crystal	system	functional	remark	result
6-layer MoS2 in AbA CaC BcB CaC AbA BcB stacking	stacking sequence read from the bottom up, capital letters denote anions	HSE06 on r²SCAN+rVV10 geometries	not checked against measurements	valence band maximum relative to the vacuum above (at Γ) -5.831 eV; share of the valence band maximum on layer 1 from the bottom 2 %; share of the valence band maximum on layer 2 from the bottom 8 %; share of the valence band maximum on layer 3 from the bottom 16 %; share of the valence band maximum on layer 4 from the bottom 30 %; share of the valence band maximum on layer 5 from the bottom 34 %
bilayer of GaSe-type Ga2SSe (Se-Ga-Ga-S from the bottom) on HfS2 in AbC AbbA stacking	site letters run upward, cations lowercase and anions uppercase, layers constrained to equal in-plane lattice constants	HSE06 on r²SCAN+rVV10 geometries	not checked against measurements	valence band maximum relative to the vacuum above (at 0.21 of the way from Γ to K) -6.588 eV; share of the valence band maximum on layer 1 from the bottom 10 %; share of the valence band maximum on layer 2 from the bottom 90 %; conduction band minimum relative to the vacuum above (at M) -5.119 eV; share of the conduction band minimum on layer 1 from the bottom 99 %; share of the conduction band minimum on layer 2 from the bottom 1 %